DFT results

We ran r²SCAN+U on Sr2CrO4 (P21/m) and found that its spacing between the uppermost valence band and the next one of like spin is 0.31 eV.

When CsBa2Ti2F11 (I-4m2) is calculated with r²SCAN+U, the spacing between the uppermost valence band and the next one of like spin is 0.00 eV.

When Fe5Sn(PO4)6 (R3, no. 146) is calculated with r²SCAN+U, the spacing between the uppermost valence band and the next one of like spin is 1.06 eV and the energy distance to the opposite-spin VBM is 1.07 eV.

We ran r²SCAN+U on Na3Mn(BO3)(PO4) (P21/m, no. 11) and found that its spacing between the uppermost valence band and the next one of like spin is 0.00 eV.

We ran r²SCAN+rVV10 on TaC10N2H10Cl4 (C2/m, no. 12) and found that its spacing between the uppermost valence band and the next one of like spin is 2.08 eV.

When CaMg2MnH8 (P-3m1, no. 164) is calculated with r2SCAN meta-GGA, the spacing between the uppermost valence band and the next one of like spin is 0.22 eV.

When RbTl2UI6 (R3, no. 146) is calculated with r²SCAN+U, the spacing between the uppermost valence band and the next one of like spin is 0.00 eV and the energy distance to the opposite-spin VBM is 1.07 eV.

When Li2AgZnF6 (P1, no. 1) is calculated with r2SCAN meta-GGA, the spacing between the uppermost valence band and the next one of like spin is 0.04 eV.

When Li5CuF8 (R-3m) is calculated with r2SCAN meta-GGA, the spacing between the uppermost valence band and the next one of like spin is 0.00 eV.

We ran r2SCAN meta-GGA on SrGaCmO4 (I4mm, no. 107) and found that its spacing between the uppermost valence band and the next one of like spin is 0.03 eV.

When AcMoO3 (Imma) is calculated with r²SCAN+U, the spacing between the uppermost valence band and the next one of like spin is 0.00 eV.

We ran r²SCAN+U+rVV10 on Mn3VBr8 (R-3m, no. 166) and found that its spacing between the uppermost valence band and the next one of like spin is 0.00 eV.